Calculated properties

Formula & Symmetry & System & Theory & Remark & Result \\
\hline
NH/TiN(111) (1 ML, bulk-continuation N sites) & - & F atom (in ClF, which has no bond to the surface; bonded to Cl) of reacted ClF3 (split into ClF2 (on Ti) and F (on Ti)), coverage 1.08 per nm² & r2SCAN ΔSCF on r2SCAN+rVV10 geometries & not checked against measurements; an idealized termination; other products may be lower; a charge-transfer final state, so the main line may lie higher & ΔEB(F 1s) + Φ(adsorbate-free surface), relative to the average over 3 F bonded to Cl in gaseous ClF3 -6.83 eV; final-state (screening) part of the F 1s shift (relative to F bonded to Cl in gaseous ClF3, a mean over 3 such atoms, after adding the adsorbate-free surface's work function) -4.00 eV \\
zincblende InP & - & In-site Si next to a P-on-In antisite (SiIn–PIn), charge +1, atom: P with 3 P at 2.24 to 2.27 Å, part of the defect & HSE06 ΔSCF on r2SCAN geometries & such values missed their lab check, which had only other elements; one k-point can split like atoms by about 0.3 eV & P 2p core-level shift (CLS) referenced to the ideal bulk crystal 1.90 eV \\
a-In–Ga–Zn–O with cation ratio In:Ga:Zn = 3:2:1 & - & O atom (bonded to 3 In at 2.00 to 2.07 Å), defect-free, quenched sample 5 & HSE06 on r2SCAN geometries & such values missed their lab check; a learned potential made the glass & NQCC C_Q for ¹⁷O 6.22 MHz \\
Pb adatom on Ru(10-10) & - & - & transition-state theory on RPBE with PBEsol's prefactor & the same calculation in r2SCAN+rVV10 missed its lab check on barriers; the program warned about an electronic state; the slab's magnetism may be an artefact & per-path rate constant for hopping in the lowest-barrier direction at 25 °C 2.2e+09 s⁻¹; per-path rate constant for hopping in the lowest-barrier direction at 100 °C 8.5e+09 s⁻¹; per-path rate constant for hopping in the lowest-barrier direction at 250 °C 3.9e+10 s⁻¹ \\
the aqueous half-reaction [MoOF(OH)3(H2O)]⁻ + e⁻ ⇌ [MoF(OH)5]²⁻ & - & - & r2SCAN-D4/SMD//B3LYP-D4 with 12 explicit outer waters & the method's mean absolute error on like measurements is 0.30 V & E⁰ vs. standard hydrogen electrode -1.09 V \\
free monolayer of h-BN & - & one impact of a neutral 35 eV Ar atom, incident along the normal, aimed at a point 0.1 Å from the highest B atom, on a line that passes 0.10 Å from B at the top and 1.38 Å from N at the top, slab at 0 K & r2SCAN molecular dynamics & not checked against measurements; one trajectory, not a mean & final count N_broken of broken slab bonds 0.00 \\
Sb_5/Si(100)-p(2×2), clean, asymmetric dimers & - & lowest flat-lying form & r2SCAN+rVV10 & - & shortest Sb-Sb internuclear distance in the cluster 2.82 Å; d_min(Si_surf) 2.58 Å; Hirshfeld net spin population N↑ − N↓ of the cluster 0.8 μB; cluster–support adhesion energy, E_adh (gas-phase cluster fixed in the adsorbed geometry as reference, positive for binding) 9.46 eV \\
MgO & Fm-3m & N on O's site next to N on O's site, charge +1, spin 1/2, about D2h symmetry, nucleus: O with 6 Mg at 2.06 to 2.15 Å, 3.35 Å from the atom with the most spin, mean of 8 alike & DD-PBE0 on HSE06 geometries & this charge is never the stable one & isotropic ¹⁷O HFCC -0.66 MHz; A_dip(¹⁷O) (A∥ = A_iso + 2A_dip) -0.54 MHz; e²qQ/h for ¹⁷O -0.69 MHz; Voronoi spin population of the atom 0.002 electrons \\
fluorinated monoclinic HfO2(-111), with 18.3 F per nm², then modified (O replaced by 2 F: 2.3 per nm²) & - & recoil ejection of HfF2 from the surface, kick along the outward normal to the group HfF2 as a whole, which has 5 Hf-F bonds to the surface and whose Hf lies 1.52 Å below the highest atom, 1.31 nm² cell at 0 K & r2SCAN molecular dynamics & not checked against measurements; may be off, as the trajectory didn't conserve energy well; a weaker kick sends it skimming sideways, and might free it in the end; the threshold for a recoil of one of its atoms alone could be quite different & recoil threshold Eth, Hf removed as HfF4 9.55 eV \\
a-In–Ga–Zn–O with cation ratio In:Ga:Zn = 1:3:6 & - & O atom (bonded to 2 Ga and 1 Zn; 3.63 Å from the defect) at an O vacancy holding one H (charge -1; as H on metal; the missing O was bonded to 4 Zn; nearest metals Zn at 1.6 Å, Zn at 1.8 Å, Zn at 1.8 Å, Zn at 2.3 Å and Zn at 3.1 Å) & r2SCAN & not checked against measurements; a learned potential made the glass; metals trap two of the electrons, and in HSE06 such forms are almost never as stable as charge +1; without the cell's charged background, about 0.2 eV higher per unit of positive charge; with the core hole its sign may differ & ΔEB(O 1s, initial state) with respect to the pristine-film O average -0.40 eV; initial-state contribution to the O 1s binding energy shift, referenced to the same atom with no defect present -0.30 eV \\
normal near-interfacial Ge-Ge bond in a nitrided-GeO2-on-Ge structure ((001) orientation) & - & 1.1 Å into the Ge from interface 2, at a site bonded to 3 Ge + 1 N & HISS & one site in one model; one charge is only metastable; its rebonding leaves an atom further out short of a bond; the same calculation in HSE06 missed its lab check & (+1/0) charge transition level above the Ge VBM -1.26 eV \\
In on Si's site near the interface of Si3N4 on Si(001) & - & 3.9 Å into the Si from interface 1 & r2SCAN & one site in one model; a metastable level in HSE06; the same calculation in HSE06 missed its lab check & (0/-1) charge transition level above the Si VBM 0.09 eV \\